Computed values

a-SiO$_2$ with 2.1 OSiMe3/nm² and 2.1 OH/nm², O atom (in C3H6O2; bonded to H and C; donating an H bond to O) of reacted EtCOOH (turned into C4H9O2 (with CH3 from the slab, on Si)), coverage = 0.69/nm2
functional: PBEsol ΔSCF on r²SCAN+rVV10 geometries
remark: its lab check passed, but had no case like this; one small patch, and a learned potential made the glass; the surface is metastable, as it has a lower form; other products may be lower
binding energy E$_b$ of the oxygen 1s level with respect to the vacuum level of the surface without adsorbates (calibrated to one measured line): 537.32 eV
oxygen 1s core-electron binding energy shift (ΔCEBE) from the same level in the substrate: -0.22 eV

hydroxylated ($\bar{1}$11) surface of monoclinic HfO$_2$ with 2.3 terminal and 2.3 bridging OH groups per nm², surface O atom (bonded to H and Hf, and to Al of the adsorbate; donating an H bond to O; level with the adsorbate-free surface's top heavy atom) beside intact adsorbed Al(NMe2)3, coverage = 0.76/nm2
functional: PBEsol ΔSCF on r²SCAN+rVV10 geometries
remark: its lab check passed, but had no case like this
binding energy E$_b$ of the oxygen 1s level with respect to the vacuum level of the surface without adsorbates (calibrated to one measured line): 537.01 eV
oxygen 1s core-electron binding energy shift (ΔCEBE) from the same level in the substrate: 1.67 eV

bare, unpassivated amorphous Al$_2$O$_3$, surface O atom (bonded to H and 2 Al; donating an H bond to O; 0.2 Å below the adsorbate-free surface's top heavy atom) beside reacted MeOH (split into CH3O (on Al) and H (on O)), coverage = 0.90/nm2
functional: HSE06 ΔSCF on r²SCAN+rVV10 geometries
remark: one small patch, and a learned potential made the glass; other products may be lower
binding energy E$_b$ of the oxygen 1s level with respect to the vacuum level of the surface without adsorbates (calibrated to one measured line): 537.60 eV
oxygen 1s core-electron binding energy shift (ΔCEBE) from the same level in the substrate: 0.77 eV

clean ($\bar{1}$11)-oriented monoclinic ZrO$_2$ surface, O atom (bonded to C, and to Zr of the surface; O-C 1.29 Å, O-surface Zr 2.16 Å) of intact adsorbed CoCp(CO)2, coverage = 0.75/nm2
functional: HSE06 ΔSCF on r²SCAN+rVV10 geometries
remark: its lab check passed, but had no case like this; less sure, as electrons probably drifted into a level that the hole pulls down
binding energy E$_b$ of the oxygen 1s level with respect to the vacuum level of the surface without adsorbates (calibrated to one measured line): 536.04 eV
oxygen 1s core-electron binding energy shift (ΔCEBE) from the same level in the substrate: 0.86 eV

(NH$_2$ + H)/Si(100)-(2×1) (one pair per dimer, all NH$_2$ on one side of the row), O atom (in O2Ru; bonded to Ru, and to Si of the surface) of reacted RuO4 (split into ORu (on Si) and 3 × O (on Si)), coverage = 0.85/nm2
functional: PBEsol ΔSCF on r²SCAN+rVV10 geometries
remark: its lab check passed, but had no case like this; other products may be lower
binding energy E$_b$ of the oxygen 1s level with respect to the vacuum level of the surface without adsorbates (calibrated to one measured line): 533.81 eV

monoclinic ZrO2(010) between TiN(001) electrodes with 5.5 more O per nm², O atom (bonded to 1 Mg at 2.06 Å and 3 Zr at 2.10 to 2.30 Å; bonded to the added Mg; 4.4 Å into the monoclinic ZrO2(010) from the electrode's outer plane) at Mg on Zr's site (3.2 Å into the monoclinic ZrO2(010) from the electrode's outer plane) in a stack
functional: r²SCAN ΔSCF
remark: atoms' shifts narrowly missed their lab check; one small model of the interface; includes a wider rearrangement of the stack; the oxide's binding energies are probably too high
Fermi-level-referenced O 1s binding energy (calibrated with one measured line): 530.66 eV

hydroxylated wurtzite ZnO(0001) (5.6 bridging OH/nm²), O atom (in HO2; bonded to H and O, and to Zn of the surface; donating an H bond to O) of the adsorbed product of the step OH* + H2O2 → OOH* + H2O, coverage = 0.92/nm2
functional: r²SCAN ΔSCF on r²SCAN+rVV10 geometries
remark: the slab has an unscreened polarization field; the slab's own field lowers the top's lines by roughly 0.2 eV against the substrate's; the product may have lower forms; less sure, as electrons probably drifted into a level that the hole pulls down
binding energy E$_b$ of the oxygen 1s level with respect to the vacuum level of the surface without adsorbates (calibrated to one measured line): 535.67 eV
oxygen 1s core-electron binding energy shift (ΔCEBE) from the same level in the substrate: 2.39 eV

bare β-Si3N4(0001), O atom (in C3H7O; bonded to C, and to Si of the surface) of reacted AlMe2(OiPr) (split into Al (on N), 2 × CH3 (on Si) and C3H7O (on Si)), coverage 0.67 per nm²
functional: PBEsol ΔSCF on r²SCAN+rVV10 geometries
remark: its lab check passed, but had no case like this; the surface is metastable, as it has a lower form; other products may be lower
binding energy E$_b$ of the oxygen 1s level with respect to the vacuum level of the surface without adsorbates (calibrated to one measured line): 537.55 eV